Calculated properties

Crystal & Symmetry & Case & Method & Remark & Result \\
\hline
AlGaS$_{2}$Se & #36 & - & vdW-DF-cx & - & hole mass (harmonic mean over directions) 0.885 m_e \\
YBO2Se & Cmc21 & +2.4% uniaxial strain along [010] & DFT-r2SCAN & doubtful & hole mass (harmonic mean over directions) 0.724 m_e \\
CsInMo$_{2}$O$_{8}$ & #164 & +2.4% uniaxial strain along [11-20] & DFT-r2SCAN & doubtful & hole mass (harmonic mean over directions) 3.709 m_e \\
Al2SnS & I-42d & - & TM & - & hole mass (harmonic mean over directions) 1.000 m_e \\
HfGeO4 & C2/m & - & SCAN & - & hole mass (harmonic mean over directions) 2.281 m_e \\
C$_{14}$H$_{8}$S$_{2}$ & #14 & at 2 GPa & MGGAC & - & hole mass (harmonic mean over directions) 2.076 m_e \\
AgRbK$_{2}$Cl$_{4}$ & #10 & - & DFT-PBEsol & doubtful & hole mass (harmonic mean over directions) 2.306 m_e \\
CS$_{2}$ & #136 & - & rMS-RPBEl & doubtful & hole mass (harmonic mean over directions) 1.024 m_e \\
CuInBr$_{4}$ & #82 & - & DFT-r2SCAN & doubtful & hole mass (harmonic mean over directions) 2.390 m_e \\
SrMg$_{5}$P$_{4}$ & #164 & - & DFT-r2SCAN & - & hole mass (harmonic mean over directions) 0.363 m_e \\
NaMg2AlSe4 & I-42m & - & SG4 & - & hole mass (harmonic mean over directions) 0.517 m_e; shear modulus (Hill average) 10.11 GPa; Young's modulus (Hill average) 27.64 GPa; elastic constant C11 68.92 GPa; elastic constant C12 34.71 GPa \\
ordered Sc$_{0.2}$Al$_{0.8}$N & #71 & -3.6% biaxial strain in the (001) plane, other dimensions held & LAK & - & hole mass (harmonic mean over directions) 0.528 m_e; energy relative to the unstrained cell 52.84 meV/atom; mean in-plane stress, positive in tension -28.30 GPa \\
Pb5TaSb3O15 & P3m1 & - & DFT-PBEsol & - & hole mass (harmonic mean over directions) 5.148 m_e \\
MgCd$_{3}$Se$_{3}$Te & #38 & on the lattice of MgZn3Se3Te & DFT-r2SCAN & doubtful: a control may not isolate what it is meant to, or may not be quite as described & hole mass (harmonic mean over directions) 0.332 m_e \\
SrPbSn2O6 & I-42m & +1.5% biaxial strain in the (100) plane & DFT-r2SCAN & - & hole mass (harmonic mean over directions) 1.330 m_e; median energy of the optical transitions 7.509 eV; energy relative to the unstrained cell 5.161 meV/atom; mean in-plane stress, positive in tension 4.294 GPa \\
Si$_{2}$HCl$_{5}$ & #14 & - & rVV10 & - & hole mass (harmonic mean over directions) 2.634 m_e \\
delafossite ScCuO$_{2}$ & #166 & - & AM05 & doubtful & hole mass (harmonic mean over directions) 0.938 m_e \\
monoclinic benzene (C6H6) & P21/c & +3% biaxial strain in the (001) plane, other dimensions held & r²SCAN+D3(BJ) & doubtful & hole mass (harmonic mean over directions) 2.777 m_e \\
SiTe & Cmc21 & -0.75% uniaxial strain along [001] & DFT (LDA) & doubtful: the gap is so narrow that the bands may be inverted & hole mass (harmonic mean over directions) 0.430 m_e \\
Ba2CdB2O6 & R-3m & - & DFT-r2SCAN & - & hole mass (harmonic mean over directions) 1.489 m_e \\
NaSc2NbO6 & R3 & - & DFT-r2SCAN & - & hole mass (harmonic mean over directions) 2.523 m_e; median energy of the optical transitions 8.106 eV \\
beta-Mg2P2O7 & C2/m & - & DFT-r2SCAN & - & hole mass (harmonic mean over directions) 2.206 m_e; median energy of the optical transitions 13.93 eV \\
FrAgSnCl2F4 & C2 & - & r²SCAN+rVV10 & doubtful & hole mass (harmonic mean over directions) 6.283 m_e \\
KOsAlH6 & P312 & - & HSEsol & doubtful & hole mass (harmonic mean over directions) 6.177 m_e \\